Computed values

## Sc3Cu3SiGe2 [P-62m], (10-10) surface, 11.1 Å film
DFT-HSE06 results
computed E_g: 0.00 eV

## PbSn4S5 [I4], (100) surface, 18.3 Å film
DFT-HSE06 results
remark: doubtful: the cells may differ in a second way, such as a distortion that only some of them made, so their differences needn't come from the stated change
computed E_g: 1.48 eV

## Mo6WTa5 [Immm, #71]
HISS results
computed E_g: 0.00 eV

## SnSe3(100) [P21/m, #11], film 11.1 angstroms in thickness
HSEsol results
computed E_g: 0.47 eV

## AgAuScY(110) [P4mm, #99], film 9.7 angstroms in thickness
r2SCAN+SOC results
computed E_g: 0.00 eV

## CdBa2B2O6, (100)-oriented film, approx. thickness 8 Å, Sr instead of the outermost Ba
DFT-HSE06 results
computed E_g: 4.20 eV

## RuNb7(100) [I4/mmm, #139], film 4.6 angstroms in thickness
HSE12s results
computed E_g: 0.00 eV

## Mn6GeSi [Pm-3]
DFT-HSE06 results
computed E_g: 0.00 eV